Within Boltzmann equation in the hybrid HSE06, CsLi6NbO6 in R-3m is found to have a proportion of lattice thermal conductivity due to interband phonon tunnelling at room temperature (Boltzmann transport, HSE06) of 10.49 %, a κL,max/κL,min (HSE06, 300 K) of 1.04, a smallest principal value of the lattice thermal conductivity tensor at room temperature (HSE06) of 4.98 W/m·K, a mode-averaged phonon linewidth normalized by frequency at room temperature with the HSE06 hybrid functional of 2.8 % and an orientationally averaged κph at room temperature from the BTE with HSE06 force constants of 5.04 W/m·K.
orthorhombic CrVO4 in #63 (temperature: 300) was studied in r2SCAN meta-GGA, where its four-phonon (4ph) share of scattering among the phonons responsible for heat transport at room temperature from the Peierls–Boltzmann equation in r2SCAN equals 3.2 % and its Λ50 at room temperature (phonon BTE, r2SCAN) equals 76.6 nm.
Within r2SCAN+rVV10, CoNbO4 in #109 is found to have a bulk modulus B of 245 GPa.
Within r2SCAN meta-GGA, Ba3RhZn2 in #63 is found to have a shear modulus of elasticity of 10 GPa and an elastic modulus (E) of 25 GPa.
Within r2SCAN+U+rVV10, Na3Mn2Cl8 in #2 is found to have a mean atomic volume of 23 Å³ per atom.
LaNi2AsN in Cmcm was studied in r2SCAN, with independent particles, where its imaginary part of the film's refractive index at 365 nm equals 1.73 and its real part of the film's complex refractive index at 365 nm equals 2.14.
Within r2SCAN meta-GGA, HfCoSn in #189 is found to have a D_calc of 11.44 g/cm3, a decomposition energy ΔEd (compound minus competing phases) of 13 meV per atom, a cohesive energy per atom of 5.16 eV per atom and an electronic density of states at the Fermi level N(EF) of 0.21 per eV per atom.
Ag3Cu3P2S8 in #1 was studied in Boltzmann equation in r2SCAN+rVV10, where its κph anisotropy ratio (max/min, 300 K, r2SCAN-BTE) equals 1.24, its smallest eigenvalue of the κL tensor at room temperature (r2SCAN-BTE) equals 0.50 W/m·K, its mean phonon Γ/ω (r2SCAN+vdW, 300 K) equals 5.8 % and its directionally averaged lattice thermal conductivity κL at room temperature from the r2SCAN phonon BTE equals 0.56 W/m·K.